Calculated properties

When the reaction BH2* → BH* + H* on Ru(0001) is calculated with rev-vdW-DF2 (remark: not checked against measurements), the ΔE of reaction with adsorbates at infinite separation is -0.04 eV.

When the gas-phase ion-pair formation e⁻ + GaCl(NH2)2 → Ga(NH2)2⁺ + Cl⁻ + e⁻ is calculated with PBE0-D3(BJ)//ωB97X-D3(BJ) (remark: not checked against measurements), the reaction threshold energy from thermochemistry at 0 K is 7.61 eV.

We ran a collision-limit estimate on CCSD(T)//PBE0-D3(BJ) with Lindemann falloff on the gas-phase reaction Ru(CH3)Cp(CO)2 → RuCp(CO)2 + CH3 (remark: not checked against measurements) and found that its log10 of the upper-bound first-order rate constant (s⁻¹) at 300 °C under 100 Pa of N2 is -3.2.

We ran HSE06+rVV10 on r2SCAN+rVV10 geometries on one Ti atom on free-standing pristine monolayer 1H-MoS2, at 6% biaxial tension (where it lands, in a periodic sheet of 81 atoms) (remark: the spin state depends on the k-mesh) and found that its E_HOMO vs. vacuum level on the side with the atom is -4.92 eV and its ε_LUMO relative to E_vac on the atom's side is -4.32 eV.

We ran HSE06 on Rh_Ga in CuAu-ordered GaAlAs2 (chemically ordered alloy) (remark: less sure for a partly filled d or f shell) and found that its (+/0) CTL above the VBM is 0.45 eV, its donor ionization energy (+/0) is 1.40 eV, its acceptor ionization energy (0/−) is 0.81 eV and its (0/−) CTL below the CBM is 1.04 eV.

When the fcc Rh(111) / L10 TiAl(101) junction (bottom layer named first, 13:6 surface-cell coincidence, residual strain ≤ 1%, close-packed rows at 16° to those of the preceding crystal) is calculated with LDA + Landauer transport (remark: the same calculation in r2SCAN missed its lab check on sharp joins of pure metals; an idealized interface; its magnetic state is unsure), the RA is 1.07 fΩ m², the 1 − T̄ for electrons incident from the lower Rh (T̄ = mean transmission probability) is 75.6 %, the average electron reflection probability on incidence from the upper TiAl is 39.1 % and the area-normalized Landauer conductance is 0.5334 ×10¹⁵ S/m².

We ran rev-vdW-DF2//r2SCAN+rVV10 on the reaction O-H* + WCl5 → O-WCl4* + HCl at a full inhibitor layer of acetic acid (bound by AcOH + OH* → C2H3O2* + H2O; 5.4 per nm²), less one molecule per cell, on amorphous Al2O3 with 7.2 OH/nm² (1.11 nm² supercell) (remark: not checked against measurements; one patch of a glass that a learned potential made; the reference layer relaxed to a lower form; the slab has a lower form) and found that its E(separated products) − E(separated reactants) is -0.04 eV.

When the reactant complex of the gas-phase oxidative addition MoCp(CO)(NO) + CH3OH → MoH(CH3O)Cp(CO)(NO) (spin multiplicity 1) is calculated with PW6B95-D3(BJ)//ωB97X-D3(BJ) (ωB97X-V for some structures) (remark: not checked against measurements), the ΔH_298 with respect to the isolated reactants is -100.1 kJ mol⁻¹.

We ran RPBE//rev-vdW-DF2 on the elementary step Al(N(CH3)2)(ads) → Al(ads) + N(CH3)2(ads) on the mixed Al/Sc-terminated Al3Sc(111) surface and found that its transition-state energy relative to the adsorbed reactant is 0.86 eV.

We ran r2SCAN on r2SCAN+rVV10 geometries on an F atom (bonded to Ti of the surface) of reacted ClF3 (split into Cl (on Ti), 2 × F (on Ti) and HF (with H from the slab, with no bond to the surface)) on TiN(111) with a mixed O/OH termination (O:OH = 2:1) filling all sites of the next N layer (θ = 1.08 nm⁻²) (remark: an idealized termination; other products may be lower) and found that its ground-state Bader charge of F is -0.61 e, its q_Bader(F) with the core hole (hole charge included) is 0.02 e and its Bader electrons gained by the adsorbate upon core-hole creation (overestimates the charge transfer) is 0.43.

We ran ωB97M-V/SMD//B3LYP-D4 on the reaction in which aqueous peracetic acid oxidizes the germanium–hydrogen bond of the GeH(SiH3)2-H cluster model for SiGe (3 additional explicit water molecules, 1 M etchant, single-step oxidation) (remark: this method missed its lab check) and found that its complexation free energy at 25 °C (reactant complex minus separated reactants) is 24.0 kJ mol⁻¹ and its relative free energy of the product complex (PC) at 25 °C, with the sum of the isolated reactants set to zero is -332.6 kJ mol⁻¹.

When polar orthorhombic (Pca21) HfO2 with Si on 3.12% of the cation sites and Ti on 3.12% of the cation sites (stress-free, one quasi-random Hf30SiTiO64 cell, single domain, axis 1 the long one and 3 along the polarization as counted from fluorite) is calculated with r²SCAN (remark: not checked against measurements), the second-order elastic constant C11 is 287 GPa, the second-order elastic constant C22 is 388 GPa, the second-order elastic constant C33 is 390 GPa, the second-order elastic constant C23 is 126 GPa, the second-order elastic constant C13 is 75 GPa and the second-order elastic constant C12 is 107 GPa.

We ran LAK on r2SCAN geometries on a Zn atom (bonded to 5 O; to 4 O without the defect; 2.46 Å from the defect) at an O vacancy holding two H (charge +2; as one H on metal and a hydroxyl; the missing O was bonded to 1 In and 3 Zn; nearest metals Zn at 1.9 Å, Zn at 2.2 Å, In at 2.3 Å, Zn at 2.8 Å and Zn at 3.1 Å) in amorphous In-Zn oxide (In:Zn = 1:5) (remark: such values missed their lab check; a learned potential made the glass) and found that its ⁶⁷Zn quadrupole coupling constant (C_Q) is 16.4 MHz.

We ran ωB97X-D3(BJ) on gaseous dmamp (name: 1-dimethylamino-2-methyl-2-propoxyl radical) and found that its shortest C–H bond is 1.100 angstrom, its longest bonded C–H distance is 1.107 angstrom, its shortest C–N bond is 1.419 angstrom, its longest bonded C–N distance is 1.449 angstrom, its minimum C-C bond length is 1.542 angstrom and its bond length r_max(C–C) is 1.625 angstrom.

We ran harmonic transition-state theory on optB88-vdW//rev-vdW-DF2 on the reaction iPr-amd* → CH3CH(CH2)NC(CH3)NCH(CH3)CH3* + H* on Al-terminated θ-CuAl2(001) (iPr-amd: N,N'-diisopropylacetamidinate) (remark: the same calculation in rev-vdW-DF2 missed its lab check on barriers) and found that its decadic logarithm of the forward rate coefficient in s⁻¹ at 200 °C is -1.3, its decadic logarithm of the forward rate coefficient in s⁻¹ at 300 °C is 1.1, its decadic logarithm of the forward rate coefficient in s⁻¹ at 400 °C is 2.8 and its log₁₀(k_−1/s⁻¹), reverse step, per site with θ = 1 for each reacting adsorbate, T = 300 °C is 1.6.

We ran PW6B95-D3(BJ)//ωB97X-D3(BJ) on the product complex of the gas-phase silylation Ru(EtCp)(dmpd) + SiH4 → Ru(EtCp)(SiH3) + Hdmpd (singlet; Hdmpd: 2,4-dimethyl-1,3-pentadiene, dmpd: 2,4-dimethylpentadienyl) (remark: not checked against measurements) and found that its ΔH_298 with respect to the isolated reactants is -67.4 kJ mol⁻¹.